First-principles data

Compound  Space group  System  Functional  Remark  Result
amorphous SiO2 surface bearing 4.1 OH groups per nm²  -  reaction O-[C3H9Si]* + RuCpEt(CO)2 → O-Ru(C5H5)(CO)2* + [C3H9Si]Et (RuCpEt(CO)2 = dicarbonyl(cyclopentadienyl)(ethyl)ruthenium) at a full inhibitor layer of (dimethylamino)trimethylsilane (bound by SiMe3(NMe2) + H* → SiC3H9* + C2H7N; 2.8 per nm²), less one molecule per cell,, supercell area 1.45 nm², p_gas = 10 Pa  transition-state theory on HSE06-D3(BJ)//r2SCAN+rVV10  not checked against measurements; from a constrained structure, not a true saddle; one patch of a glass that a learned potential made; the slab has a lower form; with estimated vibrations  log10 of the rate constant from the adsorbed state in s⁻¹ at 250 °C -37.4
a-InGaZnO (In:Ga:Zn = 2:1:1)  -  O atom (bonded to 2 In, 1 Ga and 1 Zn; 3.82 Å from the defect) at an O vacancy holding two H (charge 0; as two H on metals; the missing O was bonded to 4 In; nearest metals In at 1.9 Å, In at 2.4 Å, In at 2.6 Å, In at 3.5 Å and In at 3.6 Å)  LAK on r2SCAN geometries  such values missed their lab check; a learned potential made the glass; includes a lasting rearrangement of the glass  ¹⁷O quadrupole coupling C_Q (eQV_zz/h) 2.60 MHz
polar orthorhombic (Pca21) HfO2 with Sn on 3.12% of the cation sites and uncompensated vacancies on 3.12% of the O sites  -  stress-free, one quasi-random Hf31SnO62 cell, uniform polarization reversal with the polar and spacer layers swapping roles  GGA-PBEsol  not checked against measurements  energy offset of the reversed-polarization state from the starting state, without dopant migration 22.8 meV per formula unit; half of the polarisation reversal 2P_s along the c-axis 50.4 μC cm⁻²
antipolar Pbca HfO2 (001) slab in vacuum (6 cation layers)  -  indexed with a = 10.0 Å, b = 5.2 Å, c = 5.0 Å, coverage of 2 HF per 52 Å² on each surface  r2SCAN+rVV10  not checked against measurements  mean metal–ligand bond length of surface OH species attached to 2 metal centres 2.17 Å; mean net Bader charge of OH bridging 2 cations at the surface -0.67 e
amorphous InGaZnO4 (cooled at 270 K/ps)  -  Zn atom (neighbours O at 1.89, 1.94 and 2.07 Å; H at 1.71 Å; nearest metal Ga at 2.66 Å; 1.71 Å from the defect) at interstitial H (charge -1; as H on metal; nearest metals Zn at 1.7 Å, In at 1.8 Å, Zn at 2.9 Å, Ga at 3.2 Å and In at 3.4 Å)  r²SCAN  such values missed their lab check; a learned potential made the glass; usually not the lowest form at this charge; includes a lasting rearrangement of the glass  nuclear quadrupole coupling constant C_Q of ⁶⁷Zn -22.2 MHz; quadrupolar asymmetry parameter ηQ 0.41
diamond cubic Si  Fd-3m  interstitial Hf, charge 0, spin 1, about C3v symmetry, nucleus: Si with 4 Si at 2.33 to 2.35 Å, 4.54 Å from the atom with the most spin, mean of 6 alike  HSE  the ground state is unsure; sensitive to the k-mesh; the isotropic part lacks core polarization  A_iso(²⁹Si) -10.4 MHz; A_dip(²⁹Si) (A∥ = A_iso + 2A_dip) -0.14 MHz
w-AlN(0001) parallel-plate capacitor (WSi2(110) plates, shorted, V = 0)  -  8 cation planes thick, tetragonal WSi2 strained to fit the film, abrupt single-domain model, at the interface that the polarization points away from  r2SCAN+rVV10  not checked against measurements; an electrode reconstructed  interplanar distance from the film's interfacial cation layer to the nearest electrode plane 2.70 Å; buckling of the first electrode layer 1.18 Å; total Bader charge in the interface-side half of the electrode slab 5.11 e/nm²; average Bader charge per N atom in the film's outermost N layer -2.27 e; maximum N–cation rumpling at the film's termination (positive for N outward) 0.76 Å
amorphous In-Ga oxide (In:Ga = 3:1)  -  In atom (bonded to 5 O; 3.03 Å from the defect) at interstitial H (charge +1; as a hydroxyl; nearest metals In at 2.7 Å, In at 2.8 Å, In at 2.8 Å, In at 3.0 Å and In at 3.0 Å)  LAK on r2SCAN geometries  such values missed their lab check, which had only other elements; a learned potential made the glass; includes a lasting rearrangement of the glass  ¹¹⁵In quadrupolar coupling constant C_Q 122 MHz
zinc-blende GaP  F-43m  vacancy of Ga next to a vacancy of P, charge -1, spin 1/2, about Cs symmetry, nucleus: P with 4 Ga at 2.36 to 2.37 Å, 5.84 Å from the atom with the most spin, mean of 2 alike  DD-PBE0 on HSE06 geometries  this charge is never the stable one; the isotropic part lacks core polarization  ³¹P isotropic hyperfine interaction a_iso 23.6 MHz; ³¹P anisotropic hyperfine coupling constant b (A∥ = a + 2b) 2.79 MHz
AlH2Cl* on Ru(0001)  -  -  detailed balance with unit sticking on rev-vdW-DF2  this method missed its lab check on binding energies  log₁₀ of the desorption rate coefficient in s⁻¹ at 200 °C -20.9; log₁₀ of the desorption rate coefficient in s⁻¹ at 300 °C -14.4; log₁₀ of the desorption rate coefficient in s⁻¹ at 400 °C -9.9
Ge(OH)3–SnH3 + H2O (aqueous Ge–Sn cleavage, GeSn cluster model)  -  model with 3 extra explicit waters, reacting associatively in pure water  ωB97M-V/SMD//B3LYP-D4  this method missed its lab check  reactant-complex free energy at 25 °C, referenced to the free reactants 16.6 kJ mol⁻¹; G(first intermediate, adduct) − G(separated reactants) at 25 °C 94.9 kJ mol⁻¹; ΔG‡(TS2) with respect to the separated reactants for Ge–Sn bond scission at 25 °C 129.9 kJ mol⁻¹; ΔG(separated reactants → Int2) at 25 °C, with the bond cleaved and a new substituent on the central atom 126.0 kJ mol⁻¹; relative Gibbs energy of the third transition state (hydrogen transfer, 25 °C, separated reactants = 0) 136.9 kJ mol⁻¹; ΔG of the product complex vs. separated reactants (25 °C) 31.2 kJ mol⁻¹
the reaction CCHCHC* → CCHCC* + H* on Rh(211)  -  -  optB88-vdW//rev-vdW-DF2  not checked against measurements  surface reaction energy ΔE, each adsorbate in its own cell 0.70 eV
amorphous Ga2O3  -  O atom (bonded to 3 Ga; 2.60 Å from the defect) at an O vacancy (charge +2; the missing O was bonded to 3 Ga; nearest metals Ga at 2.0 Å, Ga at 2.1 Å, Ga at 2.7 Å, Ga at 3.0 Å and Ga at 3.0 Å)  r²SCAN  such values missed their lab check; a learned potential made the glass  ¹⁷O quadrupole coupling C_Q (eQV_zz/h) 4.29 MHz; quadrupolar asymmetry parameter ηQ 0.59
step c-[CH2CH2CH2CHCH](ad) → c-[CH2CH2CHCHCH](ad) + H(ad) on the Si-terminated (011) facet of IrSi (b < a < c)  -  -  r2SCAN+rVV10//rev-vdW-DF2  not checked against measurements  surface reaction energy ΔE, each adsorbate in its own cell -0.50 eV
tetragonal GeSi3  P-4m2  substitutional potassium on the germanium site, ordered alloy  HSE  this method missed its lab check  highest stable charge state 1 e; lower end of the stable charge-state range -1 e
hydroxylated α-Al2O3(0001), with 5.1 terminal OH and 5.1 bridging OH per nm²  -  reaction O-H* + HfCl4 → O-HfCl3* + HCl (first ligand exchange), 1.37 nm² cell  r2SCAN+rVV10  not checked against measurements  energy of reaction ΔEr (reactants and products both separated) -0.56 eV; E(adsorbed products before desorption) − E(separated reactants) -0.83 eV; desorption energy of the gas-phase product 0.28 eV
Mg-decorated Σ5 (310)[001] symmetric tilt grain boundary in bcc Mo  -  Mo-site substitution, solute areal density 6.37 nm⁻²  LAK + Landauer transport  the same calculation in r2SCAN missed its lab check on pure metals' clean boundaries; the solute changed the boundary's structure; may not be converged  solute-induced increase in specific grain boundary resistance 0.949 fΩ m²; specific resistance (resistance × area) 1.65 fΩ m²; R̄ 66.2 %; G/A (Landauer) 0.4006 ×10¹⁵ S/m²
O vacancy with added F near the amorphous SiO2/amorphous InGaZnO4 interface (model 2)  -  3.4 angstroms inside the InGaZnO4 (amorphous) from interface 2  r²SCAN  one site in one model; includes a wider rearrangement of the stack; a lower structure may be missing; not checked against measurements  defect passivation energy, F2 molecule reference, mid-gap Fermi level of amorphous InGaZnO4 (negative = energy released) -4.38 eV; reaction energy for passivating the defect with HF and liberating 1/2 H2, Fermi level at the middle of the amorphous InGaZnO4 band gap (exothermic negative) -1.56 eV
a-InGaZnO (In:Ga:Zn = 1:2:1)  -  In atom (bonded to 5 O; 2.91 Å from the defect) at interstitial H (charge +1; as a hydroxyl; nearest metals Ga at 2.5 Å, In at 2.7 Å, Zn at 2.7 Å, In at 2.9 Å and Ga at 2.9 Å)  HSE06 on r2SCAN geometries  such values missed their lab check, which had only other elements; a learned potential made the glass  ¹¹⁵In quadrupolar coupling constant C_Q 180 MHz
SiC  P63mc  N on C's site at the C core of the basal 30° Shockley partial, 4H polytype, Burgers vector 1/3⟨1-100⟩, line along ⟨11-20⟩, glide plane (0001), core structure: glide set, with its core atoms paired along the line, one defect per 12.3 Å of line  r²SCAN  -  shortest interatomic distance from N in the bulk crystal (charge state +1) 1.91 Å; Löwdin charge of N in the bulk, charge state +1 -0.87 e
substitutional Ti_Hf defect at the (100) 180° domain wall of Pca2_1 HfO2  -  no sign change of the tetragonal X2⁻ mode, polar layers in register, net charge 0, defect at fractional position (0, 0, 0) of the nonpolar parent, wall area 51 Å² per defect, wall migration by the shift-inside path (O stays in its cation tetrahedron)  LDA on r2SCAN+rVV10 geometries  not checked against measurements; the fixed cell favours places midway through a step; depends on the cell's width  barrier to the wall stepping through the defect in the more favourable direction 0.371 eV; Ea for the wall step through the defect, harder direction 0.372 eV; largest overall uphill energy for the domain wall to get past the defect, easier of the two directions 0.455 eV; maximum cumulative energy rise as the domain wall passes the defect, harder direction 0.456 eV
orthorhombic Hf3Ni4Ge4  Immm  r2SCAN-relaxed structure, a < b < c  r2SCAN + Boltzmann transport with a constant mean free path  this method missed its lab check; so anisotropic that a polycrystal's value can lie far from the mean  effective carrier density derived from the magnitude of the averaged Hall coefficient at 295 K 0.756 ×10²² cm⁻³; 295 K Hall mobility per nm of MFP 2.20 cm²/(V s)
the gas-phase dissociation InF3(py) → InF3 + pyridine  -  py: pyridine  r2SCAN-D4//ωB97X-D3(BJ)  not checked against measurements  BDE at 0 K 1.61 eV
bare (110) face of tungsten  -  reaction Ru(EtCp)2 → C14H17Ru* + H* (by C-H scission; Ru(EtCp)2 = bis(ethylcyclopentadienyl)ruthenium) at a full inhibitor layer of acetic acid (bound by AcOH → C2H3O2* + ½ H2; 7.4 per nm²), supercell area 1.48 nm², p_gas = 10 Pa  transition-state theory on optB88-vdW//r2SCAN+rVV10  not checked against measurements; from a constrained structure, not a true saddle; the final products' energy is unknown; the inhibitors move aside, over an unknown barrier; with estimated vibrations  log10(net TOF / s⁻¹) at 150 °C, without competing reactions -36.1; log10(net TOF / s⁻¹) at 250 °C, without competing reactions -29.6; log10(net TOF / s⁻¹) at 350 °C, without competing reactions -25.1
Se + Br system (two neutral atoms in free space)  -  lowest state identified, atoms colliding head-on, vs. initial relative kinetic energy  scalar-relativistic PBE0  not checked against measurements  turning-point distance for a collision energy of 1000 eV 0.612 Å; turning-point distance for a collision energy of 3000 eV 0.427 Å
Ru–Ru pair (neutral atoms, isolated)  -  lowest-energy electronic solution found, vs. two non-interacting atoms  scalar-relativistic ωB97M-V  not checked against measurements  interaction energy at a separation of 0.7 Å 929.0 eV; interaction energy at a separation of 0.8 Å 536.6 eV; interaction energy at a separation of 0.9 Å 311.2 eV; interaction energy at a separation of 1 Å 183.7 eV; interaction energy at a separation of 1.1 Å 108.8 eV; interaction energy at a separation of 1.2 Å 63.69 eV
loss of SiH from adsorbed cyclo[C(CH2CH3)(SiH)CHCHCHCH] to give EtCp(ads) and SiH(ads) on CsCl-type RuSi(110) with a terminating layer of Ru and Si  -  -  rev-vdW-DF2  this method missed its lab check  transition-state energy relative to the adsorbed reactant 0.70 eV
gaseous TaF5(NCMe)⁻  -  doublet, anion of: (acetonitrile)pentafluorotantalum  ωB97X-D3(BJ)  -  largest fluorine–tantalum–nitrogen bond angle 179 degrees
gaseous FeCl(CO)3  -  name: tricarbonylchloroiron  r2SCAN-D4//ωB97X-D3(BJ)  a ground state's spin is unsure  Eel(quartet) − Eel(doublet) 0.27 eV
amorphous In-Ga-Zn oxide (In:Ga:Zn = 3:1:2)  -  O atom (bonded to 2 In, 1 Ga and 1 Zn; 3.45 Å from the defect) at an O vacancy holding one H (charge +1; as H on metal; the missing O was bonded to 3 In; nearest metals In at 2.0 Å, In at 2.3 Å, In at 2.5 Å, Zn at 3.6 Å and In at 3.7 Å)  r²SCAN  not checked against measurements; a learned potential made the glass; without the cell's charged background, about 0.2 eV higher per unit of positive charge; with the core hole its sign may differ  initial-state chemical shift of the O 1s binding energy from its mean in the defect-free film 0.15 eV; O 1s BE shift (initial state only, same atom, defective minus pristine) -0.36 eV
organosilicate glass (SiCOH) with CH3/Si = 1 (Si22C22O33H66 model)  -  reaction Si-CH3 + H2 → Si-H + CH4 of one molecule with one Si-CH3 bond, scissile bond of 1.85 Å chosen to give a low-energy product, attacked Si center bearing 3 O and 1 C, departing C bearing 3 H and 1 Si, angled 110°, 110° and 113° from that bond  r2SCAN+rVV10  this method missed its lab check on reaction energies; the glass is a bond-switching model  reaction energy (relative to the gas-phase molecule and pristine glass, by-product in the gas phase, negative if exothermic) -0.13 eV
C–H bond cleavage in adsorbed cyclopentadiene to give adsorbed Cp and H on Al/Sc-terminated Al3Sc(111)  -  -  r2SCAN+rVV10//rev-vdW-DF2  not checked against measurements  surface reaction energy ΔE, each adsorbate in its own cell -0.86 eV